| Compound | System | Method | Remark | Isotropic ²⁷Al hyperfine coupling a [MHz] | Axial ²⁷Al hyperfine coupling b (A∥ = a + 2b) [MHz] |
|---|---|---|---|---|---|
| 2H-AlN | Au on the Al site, charge -1, spin 1/2, about C3v symmetry, nucleus: Al with 4 N at 1.89 to 1.91 Å, 4.96 Å from the atom with the most spin | HSE06 | the isotropic part lacks core polarization | 11.5 | 1.49 |
| sapphire (Al₂O₃) | Hf-vacancy pair (Hf_Al–V_Al), charge +2, spin 2, about C1 symmetry, nucleus: Al with 6 O at 1.82 to 1.95 Å, 1.95 Å from the atom with the most spin, mean of 2 alike | DD-PBE0 on HSE06 geometries | the ground state is unsure; the isotropic part lacks core polarization | -9.22 | -0.35 |